formula & case & method & remark & relative energy (polar Pca2_1 film = 0) [meV per formula unit] \\
\hline
tetragonal (P42/nmc) HfO2 with Y on 6.25% of the cation sites and compensating vacancies on 1.56% of the O sites & clamped to the polar phase's (111) plane at -2% biaxial strain, in its own lowest orientation, one quasi-random Hf30Y2O63 cell & r²SCAN+rVV10 & this method missed its lab check; the tetragonal cell is distorted, and is tetragonal only on average & 19.3 \\
antipolar orthorhombic (Pbca) Hf0.5Zr0.5O2 with Gd on 12.5% of the cation sites and compensating vacancies on 3.12% of the O sites & clamped to the polar phase's (001) plane at +2% biaxial strain, in its own lowest orientation, one quasi-random Hf14Zr14Gd4O62 cell & DFT (PBEsol) & not checked against measurements & -13.9 \\
polar orthorhombic (Pca21) HfO2 with Sn on 6.25% of the cation sites & clamped to the polar phase's (111) plane at -2% biaxial strain, in its own lowest orientation, one quasi-random Hf30Sn2O64 cell & DFT-LDA & not checked against measurements & -0.5 \\
antipolar orthorhombic (Pbca) Hf0.5Zr0.5O2 with Sn on 6.25% of the cation sites & clamped to the polar phase's (111) plane at +2% biaxial strain, in its own lowest orientation, one quasi-random Hf15Zr15Sn2O64 cell & HSE06 on r²SCAN+rVV10 geometries & not checked against measurements & 13.2 \\
antipolar orthorhombic (Pbca) Hf₀.₅Zr₀.₅O₂ doped with 12.5 cat.% Ga, charge-compensated by oxygen vacancies on 3.12% of the O sites & 0% biaxial strain relative to the polar phase's (111) plane, lowest-energy orientation for this phase, one Hf₁₄Zr₁₄Ga₄O₆₂ SQS cell & DFT (PBEsol) & not checked against measurements & 21.3 \\
polar orthorhombic (Pca21) HfO2 with Al on 12.5% of the cation sites and compensating vacancies on 3.12% of the O sites & clamped to the polar phase's (001) plane at -2% biaxial strain, in its own lowest orientation, one quasi-random Hf28Al4O62 cell & DFT-LDA & not checked against measurements; a more distorted form of the stress-free polar phase is lower & -13.0 \\
monoclinic (P21/c) HfO2 with Sc on 6.25% of the cation sites and compensating vacancies on 1.56% of the O sites & clamped to the polar phase's (001) plane at -2% biaxial strain, in its own lowest orientation, one quasi-random Hf30Sc2O63 cell & r2SCAN meta-GGA & not checked against measurements & -49.7 \\
ZrO₂ in the monoclinic P21/c phase & in-plane lattice fixed to the polar phase's (011) plane at 0% biaxial strain, most stable orientation of this phase & HSE06 on r²SCAN+rVV10 geometries & not checked against measurements & 39.9 \\
O-deficient, Lu-doped monoclinic HfO₂ (P21/c), 6.25% of cation sites holding Lu and 1.56% of O sites empty for charge neutrality & +2% biaxial strain relative to the polar phase's (111) plane, lowest-energy orientation for this phase, one Hf₃₀Lu₂O₆₃ SQS cell & DFT-LDA & not checked against measurements & -11.9 \\
Ti-doped t-Hf₀.₅Zr₀.₅O₂ (P42/nmc, 12.5% Ti on cation sites) & 0% biaxial strain relative to the polar phase's (111) plane, lowest-energy orientation for this phase, one Hf₁₄Zr₁₄Ti₄O₆₄ SQS cell & DFT (PBEsol) & the same calculation in r2SCAN+rVV10 missed its lab check; the tetragonal cell is distorted, and is tetragonal only on average & 25.0 \\
HfO₂ in the antipolar Pbca structure with a cation-site Ti doping level of 6.25% & +2% biaxial strain relative to the polar phase's (001) plane, lowest-energy orientation for this phase, one Hf₃₀Ti₂O₆₄ SQS cell & r2SCAN meta-GGA & not checked against measurements & -8.3 \\
antipolar Pbca phase of ZrO₂ with uncompensated oxygen vacancies at 1.56% of the oxygen sites & Zr₃₂O₆₃ supercell in its lowest-energy orientation, clamped to the -2% biaxially strained (111) plane of the polar phase & DFT (PBEsol) & not checked against measurements & -18.6 \\